rhombohedral SrZrN₂(101̄4) deposited on cubic LiAlSi(110) | r²SCAN+rVV10 | ideal work of separation: 1.21 J/m² | shortest film–substrate distance: 1.80 Å | interface dipole (ID): -1.09 eV
Pnnm Pd2B(110) on P63mc CdSe(10-10) | r²SCAN+rVV10 (remark: this method failed a lab check: work of separation) | ideal work of separation: 1.33 J/m²
cubic titanium nitride (100) deposited on rhombohedral lithium tantalate (112̄0) | r²SCAN+rVV10 (remark: this method failed a lab check: work of separation) | ideal work of separation: 1.75 J/m²
Pm-3m YPt3(110) on P-4m2 Ga2AsP(100) [zincblende (110)] | r²SCAN+rVV10 (remark: this method failed a lab check: work of separation) | ideal work of separation: 3.04 J/m²
cubic lithium zinc nitride (100) deposited on cubic gadolinium titanate (100) | r²SCAN+rVV10 | ideal work of separation: 2.13 J/m² | shortest film–substrate distance: 1.78 Å | interface dipole (ID): -0.0975 eV
tetragonal diiron boride (001) deposited on cubic thorium mononitride (100) | r²SCAN+rVV10 | ideal work of separation: 4.11 J/m² | shortest film–substrate distance: 1.52 Å | work function of Fe₂B minus that of ThN: 3.08 eV
P-3m1 Mg3Sb2(0001) on F-43m SiC(110) | r²SCAN+rVV10 | ideal work of separation: 1.76 J/m² | shortest film–substrate distance: 2.11 Å | interface dipole (ID): -2.69 eV
cubic SiGe(110) deposited on orthorhombic tin monosulfide (100) | r²SCAN+rVV10 | ideal work of separation: 0.799 J/m² | shortest film–substrate distance: 2.15 Å | interface dipole (ID): 0.589 eV
cubic platinum(100) deposited on tetragonal copper cadmium germanium selenide (001) | r²SCAN+rVV10 (remark: this method failed a lab check: work of separation) | ideal work of separation: 1.74 J/m²
rhombohedral Zr₃O(112̄3) deposited on cubic tantalum nitride (100) | r²SCAN+rVV10 | ideal work of separation: 3.73 J/m² | shortest film–substrate distance: 2.16 Å | work function of Zr₃O minus that of TaN: 0.824 eV
cubic beryllium sulfide (110) deposited on orthorhombic K₂PtS₂(001), fit 3 | r²SCAN+rVV10 | ideal work of separation: 0.258 J/m² | shortest film–substrate distance: 3.27 Å | interface dipole (ID): 1.36 eV
cubic ruthenium aluminide (100) deposited on cubic strontium oxide (100) | r²SCAN+rVV10 (remark: this method failed a lab check: work of separation) | ideal work of separation: 1.44 J/m²
orthorhombic Cu₂MgSiS₄(010) deposited on tetragonal lead titanate (100) | r²SCAN+rVV10 | ideal work of separation: 0.584 J/m² | shortest film–substrate distance: 1.99 Å | interface dipole (ID): 0.308 eV
hafnium oxide (100) (Pca2₁) deposited on rhombohedral GST124(0001) | r²SCAN+rVV10 | ideal work of separation: 0.341 J/m² | shortest film–substrate distance: 3.04 Å | interface dipole (ID): 0.713 eV
orthorhombic dinickel silicide (001) deposited on tetragonal K₂HgO₂(110) | r²SCAN+rVV10 (remark: this method failed a lab check: work of separation) | ideal work of separation: 2.05 J/m²
hexagonal Hf₅Ge₃(0001) deposited on hexagonal ruthenium(0001) | r²SCAN+rVV10 | ideal work of separation: 4.20 J/m² | shortest film–substrate distance: 2.46 Å | work function of Hf₅Ge₃ minus that of Ru: -0.914 eV
cubic TmTl(100) deposited on orthorhombic arsenic pentoxide (100) | r²SCAN+rVV10 (remark: this method failed a lab check: work of separation) | ideal work of separation: 6.49 J/m²
tetragonal copper dialuminide (211) deposited on cubic yttrium hexaboride (111), fit 2 | r²SCAN+rVV10 | ideal work of separation: 1.80 J/m² | shortest film–substrate distance: 2.16 Å | work function of CuAl₂ minus that of YB₆: 0.0207 eV
Fm-3m MgO(100) on P21/c Pb2O3(10-1) | r²SCAN+rVV10 | ideal work of separation: 0.735 J/m² | shortest film–substrate distance: 2.13 Å | interface dipole (ID): -0.297 eV
Fm-3m Rh(100) on Pm-3m ScRh3(100), fit 2 | r²SCAN+rVV10 | ideal work of separation: 5.77 J/m² | shortest film–substrate distance: 2.65 Å | work function of Rh minus that of ScRh₃: 0.254 eV
P4/nmm ZrS(001) on Im-3m W(100) | r²SCAN+rVV10 | ideal work of separation: 2.87 J/m² | shortest film–substrate distance: 2.34 Å | work function of ZrS minus that of W: -0.695 eV
trigonal titanium disulfide (0001) deposited on trigonal aluminum arsenate (0001) | r²SCAN+rVV10 | ideal work of separation: 0.282 J/m² | shortest film–substrate distance: 2.66 Å | interface dipole (ID): -0.415 eV
tetragonal zirconia(001) deposited on tetragonal InGaAs₂(001) [zincblende (100)], fit 2 | r²SCAN+rVV10 | ideal work of separation: 0.659 J/m² | shortest film–substrate distance: 1.92 Å | interface dipole (ID): -0.548 eV
cubic praseodymium nitride (100) deposited on cubic gallium arsenide (100) | r²SCAN+rVV10 | ideal work of separation: 1.15 J/m² | shortest film–substrate distance: 1.96 Å | interface dipole (ID): -2.25 eV
cubic tantalum carbide (100) deposited on monoclinic scandium disilicate (010) | r²SCAN+rVV10 (remark: this method failed a lab check: work of separation) | ideal work of separation: 1.51 J/m²
Fm-3m GeTe(100) on I4/mmm Ba2HfS4(001) | r²SCAN+rVV10 | ideal work of separation: 0.453 J/m² | shortest film–substrate distance: 2.42 Å | interface dipole (ID): 1.55 eV
cubic palladium(110) deposited on hexagonal silver aluminate (101̄0) | r²SCAN+rVV10 (remark: this method failed a lab check: work of separation) | ideal work of separation: 1.45 J/m²
orthorhombic Si₂CN₄(100) deposited on cubic ruthenium monosilicide (110), fit 2 | r²SCAN+rVV10 | ideal work of separation: 1.85 J/m² | shortest film–substrate distance: 1.79 Å | interface dipole (ID): -0.0727 eV
Fm-3m Rh(100) on I41/a SrZnF4(001) | r²SCAN+rVV10 (remark: this method failed a lab check: work of separation) | ideal work of separation: 0.727 J/m²
cubic hafnium oxide (110) deposited on cubic zinc selenide (110) | r²SCAN+rVV10 | ideal work of separation: 0.662 J/m² | shortest film–substrate distance: 1.89 Å | interface dipole (ID): -0.899 eV
cubic platinum(111) deposited on tetragonal Sr₄P₂O(001), fit 2 | r²SCAN+rVV10 (remark: this method failed a lab check: work of separation) | ideal work of separation: 1.97 J/m²
P63/mmc GaSe(0001) on Fd-3m Si(110), fit 4 | r²SCAN+rVV10 | ideal work of separation: 0.208 J/m² | shortest film–substrate distance: 3.36 Å | interface dipole (ID): -0.286 eV